Simulation summary

crystal  space group  case  functional  remark  result
Nb5Mn4Ru  P4/mmm  (110) surface, 6.5 Å film  r2SCAN  -  magnetic moment 0.60 μ_B/atom
TiZr2TaSe8  #12  neutral selenium vacancy defect (Vac_Se) (site 4 of 4), 24-atom cell  HSE06+D3(BJ)  -  mean density of states in a window of roughly ±0.4 eV centred on EF 0.391 states/eV per atom
AgCu4Al2(100) surface  #139  6.0 Å film  r2SCAN  doubtful: the cells may differ in a second way, such as a distortion that only some of them made, so their differences needn't come from the stated change  mean density of states in a window of roughly ±0.2 eV centred on EF 0.292 states/eV per atom
MgInBr3(010) surface  #62  5.9 Å film  PBEsol  -  E_vac − E_CBM 2.90 eV
PdNi(11-20) surface  #156  4.0 Å film  PBEsol  -  average distance from each atom to its closest neighbor 2.401 Å; height difference between the highest and lowest nuclei in the film 2.684 Å; separation of the closest pair of atoms 2.213 Å
SrPdRhGe2  #129  neutral germanium-on-palladium antisite defect (Ge_Pd), 30-atom cell  SG4  -  mean density of states in a window of roughly ±0.4 eV centred on EF 0.389 states/eV per atom
Sr3AuSn3  P-1  neutral Au-on-Sn antisite (next to 2 Sn), 28-atom cell, from the pure elements  r2SCAN+D3(BJ)-ATM+SOC  doubtful: it includes the strain energy of another functional's geometry  energy of formation 0.54 eV
Mo2SeTe3  #10  sheet, 4 layers  HSE06  -  calculated band gap 1.16 eV